SCAN+rVV10 gives RbGaGeCl6 (space group P312) (remark: doubtful) a directional harmonic mean hole mass ⟨1/mh*⟩⁻¹ of 7.403 m_0.
DFT (PBEsol) gives NaGaSnO4 (space group I-4) a directional harmonic mean hole mass ⟨1/mh*⟩⁻¹ of 1.176 m_0, a GH of 18.04 GPa, an isotropic Young's modulus in the Voigt–Reuss–Hill (VRH) scheme of 47.00 GPa, a second-order elastic constant C11 of 78.50 GPa and a second-order elastic constant C12 of 31.98 GPa.
r2SCAN+D3(BJ) predicts that TaAsO5 (space group P4/nmm) (remark: doubtful) has a directional harmonic mean hole mass ⟨1/mh*⟩⁻¹ of 2.544 m_0.
DFT (r2SCAN) predicts that CsRb7Te4 (space group Pm) has a directional harmonic mean hole mass ⟨1/mh*⟩⁻¹ of 1.611 m_0, an ω_max(Γ) of the simulation cell of 101.8 1/cm and a ΔH_mix relative to Cs2Te (Pnma) and Rb2Te (Pnma) of 9.587 meV atom⁻¹.
SG4 predicts that KLuPo2 (space group P63/mmc) has a directional harmonic mean hole mass ⟨1/mh*⟩⁻¹ of 0.257 m_0.
DFT (r2SCAN) gives BeHgS2 (space group R3m) a directional harmonic mean hole mass ⟨1/mh*⟩⁻¹ of 0.409 m_0.
DFT (r2SCAN) gives ordered CdS0.2Te0.6Se0.2 (space group P1) a directional harmonic mean hole mass ⟨1/mh*⟩⁻¹ of 0.251 m_0, an ω_max(Γ) of the simulation cell of 254.9 1/cm and a ΔH_mix relative to Cd5STe4 (I-4) and Cd5SSe4 (I-4) of 4.493 meV atom⁻¹.
HISS predicts that potassium metagallate (space group Pna21) (remark: doubtful) has a directional harmonic mean hole mass ⟨1/mh*⟩⁻¹ of 4.847 m_0.
mTASK gives BaSb2B2O7 (space group R32) a directional harmonic mean hole mass ⟨1/mh*⟩⁻¹ of 1.036 m_0.
optB88-vdW predicts that PtSe2O8 (space group C2/m) has a directional harmonic mean hole mass ⟨1/mh*⟩⁻¹ of 4.194 m_0.
DFT (r2SCAN) gives GaGe2P (space group I-42d) a directional harmonic mean hole mass ⟨1/mh*⟩⁻¹ of 0.118 m_0.
HLE16 gives CuHg2BS4 (space group I-4) a directional harmonic mean hole mass ⟨1/mh*⟩⁻¹ of 0.467 m_0.
N12 gives TlRhF6 (space group R-3) (remark: doubtful) a directional harmonic mean hole mass ⟨1/mh*⟩⁻¹ of 6.300 m_0.
mTASK gives Zn3SSeTe (space group Imm2) a directional harmonic mean hole mass ⟨1/mh*⟩⁻¹ of 0.345 m_0.
DFT (r2SCAN) gives zinc silicon nitride (space group R3m) a directional harmonic mean hole mass ⟨1/mh*⟩⁻¹ of 0.683 m_0.
hybrid DFT (HSE06) predicts that Cs2PdF3Cl (space group Amm2) (remark: doubtful) has a directional harmonic mean hole mass ⟨1/mh*⟩⁻¹ of 3.225 m_0.